First-principles data

* acetylacetone (enol) adsorbed on α-quartz SiO2(10-10) with 7.6 vicinal silanols per nm², coverage 0.76 per nm², intact: RPBE-D3//r²SCAN+rVV10 (remark: the same calculation in r2SCAN+rVV10 missed its lab check) adsorption energy (negative if bound) -0.65 eV
* reaction Al(C2H5)(acac)* → Al(acac)* + C2H5* on Al-terminated Ni2Al3(10-11), acac: acetylacetonate: rev-vdW-DF2 (remark: the saddle has no imaginary mode on a rigid slab) Al-C distance in the transition state (breaking bond) 2.46 Å, net Bader charge on the adsorbate in the transition state -1.95 e, zero-point correction to the forward barrier -0.03 eV
* amorphous In-Ga-Zn oxide (In:Ga:Zn = 1:1:4), O atom (bonded to 1 In, 2 Ga and 1 Zn; to 1 In, 1 Ga and 1 Zn without the defect; 3.76 Å from the defect) at an O vacancy (charge +2; the missing O was bonded to 1 In, 1 Ga and 2 Zn; nearest metals Zn at 2.6 Å, In at 2.6 Å, Ga at 2.7 Å, Zn at 2.8 Å and Ga at 3.2 Å): DFT-r2SCAN (remark: such values missed their lab check; a learned potential made the glass) quadrupole coupling C_Q of ¹⁷O -2.54 MHz, field-gradient asymmetry η 0.40
* amorphous indium gallium zinc oxide with an atomic ratio of In:Ga:Zn = 3:2:1, O atom (bonded to 2 In and 1 Ga; 2.62 Å from the defect) at interstitial H (charge -1; as a hydroxyl; nearest metals In at 2.6 Å, In at 2.6 Å, Ga at 2.7 Å, In at 2.7 Å and Ga at 3.0 Å): DFT-r2SCAN (remark: such values missed their lab check; a learned potential made the glass; it may ionize in a larger cell; metals trap two of the electrons, and in HSE06 such forms are almost never as stable as charge +1) quadrupole coupling C_Q of ¹⁷O 5.72 MHz, field-gradient asymmetry η 0.26
* WCl6 adsorbed on Si-terminated tetragonal WSi2(112) precovered with 4.8 CH3 per nm², 1.24 nm² cell: r²SCAN+rVV10//rev-vdW-DF2 (remark: the same calculation in rev-vdW-DF2 missed its lab check on clean surfaces; includes a transfer of charge that depends on the cell, and is probably overstated; an adsorbed state may be short-lived; it binds differently on the clean surface) change in adsorption energy from the clean surface (positive if weaker) 1.78 eV
* the third intermediate in the aqueous cleavage of the Si-O bond of Si(OH)2F-OH by acid hydrolysis with H3O⁺, 3 further explicit waters, etchant at 1 mol/L, associative path; at this point: adduct: B3LYP-D4/C-PCM Si-O distance (bond to the leaving group) 1.898 Å
* ZrB2 (P6/mmm), dissolved Sb, rich limits set by the pure elements or spontaneous vacancies, ignoring other compounds: DFT-r2SCAN (remark: this method missed its lab check; may not be converged with the cell's size; this route is in doubt) equilibrium activation energy of diffusion by Zr vacancies, from its most stable site (Zr-rich) 11.21 eV, equilibrium activation energy of diffusion by Zr vacancies, from its most stable site (B-rich) 6.15 eV
* amorphous In-Ga-Zn oxide (In:Ga:Zn = 2:1:2), O atom (bonded to 4 In; 3.98 Å from the defect) at interstitial H (charge -1; as a hydroxyl; nearest metals In at 2.6 Å, In at 2.7 Å, Ga at 2.7 Å, In at 2.8 Å and In at 3.0 Å): DFT-r2SCAN (remark: such values missed their lab check; a learned potential made the glass; it may ionize in a larger cell; metals trap two of the electrons, and in HSE06 such forms are almost never as stable as charge +1; includes a lasting rearrangement of the glass) quadrupole coupling C_Q of ¹⁷O -2.40 MHz, field-gradient asymmetry η 0.71